First-principles data

Q: What does PBE give for ordered AlP₀.₅As₀.₅ [R3m] (under 1.5 GPa pressure)?
A: The static k value is 10.8.